GAM gives Pd5AuIn4 (P4/mmm) a density of electronic states g(E) within roughly 0.4 eV on either side of the Fermi level of 0.324 states/eV per atom. DFT-HSE06 predicts that a neutral Ga vacancy (site 4 of 6) in Ga6Al2N7P (P3m1) (48-atom cell) has a density of electronic states g(E) within roughly 0.4 eV on either side of the Fermi level of 0.115 states/eV per atom.